[r2SCAN with semicore states] amorphous Ga-Zn oxide (Ga:Zn = 2:1), O atom (bonded to 2 Ga and 1 Zn at 1.81 to 2.03 Å), defect-free, quenched sample 7 (remark: such values missed their lab check; a learned potential made the glass): quadrupole coupling C_Q of ¹⁷O = -4.41 MHz